Simulation summary

[r2SCAN] Ca₆InO₈ (space group Fm3̄m): mean phonon frequency = 287 cm-1, Debye temperature of the mean phonon frequency = 550 K, widest phonon gap = 0 cm-1, zero point energy = 53.3 meV/atom, isochoric specific heat at 298 K = 0.654 J/(g K)
[r2SCAN] Mg₂SiO₄ (space group Fddd): mean phonon frequency (Mg) = 289 cm-1, mean phonon frequency (Si) = 598 cm-1, mean phonon frequency (O) = 493 cm-1
[r2SCAN] TiRu7O16 (space group Immm): mean phonon frequency (Ti) = 224 cm-1, mean phonon frequency (Ru) = 244 cm-1, mean phonon frequency (O) = 467 cm-1
[r2SCAN+rVV10] CsBiSiS4 (space group P21/c): mean phonon frequency (Cs) = 54 cm-1, mean phonon frequency (Bi) = 73 cm-1, mean phonon frequency (Si) = 394 cm-1, mean phonon frequency (S) = 230 cm-1
[r2SCAN] CuFe₂InSe₄ (space group I4̄2m): mean phonon frequency = 147 cm-1, Debye temperature of the mean phonon frequency = 282 K, widest phonon gap = 9 cm-1, zero point energy = 27.3 meV/atom, isochoric specific heat at 298 K = 0.313 J/(g K)
[r2SCAN] junitoite (CaZn₂Si₂O₇·H₂O): mean phonon frequency (Ca) = 204 cm-1, mean phonon frequency (Zn) = 190 cm-1, mean phonon frequency (H) = 1687 cm-1, mean phonon frequency (Si) = 586 cm-1, mean phonon frequency (O) = 484 cm-1
[r2SCAN] Zr₃Zn₃C (space group Fd3̄m): mean phonon frequency (Zr) = 165 cm-1, mean phonon frequency (Zn) = 151 cm-1, mean phonon frequency (C) = 504 cm-1
[r2SCAN+rVV10] TiS₃ (space group P2₁/m): mean phonon frequency (Ti) = 259 cm-1, mean phonon frequency (S) = 256 cm-1